According to optPBE-vdW, an In atom occupying a Ge lattice site in LaFe3Ge2 (lanthanum iron germanide) (P6_3/mmc, #194) (site fraction 1/12) has a DOS near EF (about ±0.4 eV) of 0.843 states/eV per atom, a spin polarization near the Fermi level of -23.15 %, a M_tot per cell of 28.27 Bohr magnetons and a maximum site-projected spin moment of 2.410 Bohr magnetons. At the BEEF-vdW level, the (100) surface of Cs2RhF4Cl2 (I4/mmm) (13.8 Å film) (remark: doubtful: the gap is so narrow that the bands may be crossed or inverted) shows a calculated E_gap of 0.05 eV. At the HSEsol level, the neutral S vacancy (site 2 of 3) in a sheet of FeNb2S6 (iron niobium sulfide) (27-atom supercell) (remark: doubtful: this k-mesh is coarse for a metal) shows a WF of 5.52 eV. According to r²SCAN+D3(BJ), neutral antisite Ta on the Mo sublattice in VMo2TaS8 (vanadium molybdenum tantalum sulfide) (P-6m2, #187) (36-atom supercell, referenced to the pure elements) (remark: doubtful: it includes the strain energy of another functional's geometry) has a defect formation energy of -0.72 eV. At the DFT-r2SCAN level, the (100) face of Ca2Mg5Y intermetallic (I4/mmm, #139) (film 13.3 angstroms in thickness) shows a surface energy γ of 0.74 J/m^2. According to DFT-HSE06, Ag3AsK3Sb (R3m, #160) has an elastic Debye temperature θD of 155.4 K. According to GAM, a Sn atom occupying a Ga lattice site in SrZn3Ga intermetallic (I4mm, #107) (site fraction 1/5) has an energy of substitution of 0.07 eV. At the DFT-PBEsol level, the (100) face of LaZnSi (lanthanum zinc silicide) (I-4m2, #119) (film 4.2 angstroms in thickness) (remark: doubtful: the gap is so narrow that the bands may be crossed or inverted) shows a calculated E_gap of 0.04 eV. According to SOGGA11, the neutral Sc vacancy in AsSSc (P4/nmm, #129) (48-atom supercell, referenced to the pure elements) (remark: doubtful: it includes the strain energy of another functional's geometry) has a defect formation energy of 6.78 eV. At the DD-PBE0 level, the neutral Au vacancy (site 1 of 2) in AsAuS4 (P-1, #2) (36-atom supercell) (remark: doubtful) shows a calculated largest energy gap near the Fermi level of 1.497 eV. At the DFT-HSE06 level, BrLaO4Sb2 (P4/mmm, #123) shows a mean atomic volume of 17.2 A^3/atom. According to DFT (LDA), a (010)-oriented film of TiV6Mo5 intermetallic (≈13-Å-thick layer, film plane {110} in the underlying cubic frame, outermost V exchanged for W) has a DOS near EF (about ±0.2 eV) of 0.884 states/eV per atom. At the vdW-DF-cx level, CdZn4Te5 (cadmium zinc telluride) (Cm, #8) shows a mh* (harmonic average over directions) of 0.204 mₑ. At the DFT-HSE06 level, S substituting for O (site 2 of 7) in Pb4Zr3TiO12 (Cm) (4.17% S) shows a length of lattice vector a of 11.31 Å, a unit cell dimension b of 11.31 Å, a c-axis length of 4.714 Å, an average distance from the dopant site to its 2 nearest neighbors of 2.710 Å and a per-atom volume change ΔV/V0 of 6.333 %. At the DFT-HSE06 level, a Zn atom occupying a Pt lattice site in CaF2-type Al2Pt (with 12.5% zinc) shows a DOS near EF (about ±0.4 eV) of 0.325 states/eV per atom. At the DFT-r2SCAN level, Ca2HfIr3 intermetallic (P6_3/mmc, #194) shows a DOS near EF (about ±0.4 eV) of 0.598 states/eV per atom. According to DFT-r2SCAN, ScTi3 intermetallic (Pmmn, #59) has a DOS near EF (about ±0.4 eV) of 1.133 states/eV per atom. According to OFR2, PuTe2 (plutonium telluride) (P4/nmm, #129) has a magnetic moment per atom of 1.69 μB per atom. At the rVV10 level, NbCoCuIn intermetallic (F-43m, #216) shows a calculated energy gap between occupied and unoccupied states of 0.111 eV. According to DFT-PBEsol, a neutral Cu-on-Sn antisite (next to 3 Au and 3 In) in AuCuIn2Sn4 (P3m1) (32-atom cell) has a DOS near EF (about ±0.4 eV) of 0.457 states/eV per atom. According to BEEF-vdW, a Ge atom occupying a Sn lattice site (6-fold site) in PdNiAu2Sn4 intermetallic (P2/m, #10) (site fraction 1/16) has a DOS near EF (about ±0.4 eV) of 0.414 states/eV per atom. According to rVV10, an atomically thin sheet of PtS2Se2V (C2/m, #12) (thickness of 2 layers) has a WF of 5.62 eV. According to rSCAN, a neutral Si vacancy (next to 3 Pt) in Mg4IrPtSi2 (P-6m2) (32-atom cell) has a DOS near EF (about ±0.4 eV) of 0.261 states/eV per atom. According to DFT-HSE06, a (100)-oriented film of MgHfBi intermetallic (~11 Å thick ({110} of the parent tetragonal lattice), outermost Mg replaced by Cd) has a DOS near EF (about ±0.2 eV) of 0.320 states/eV per atom.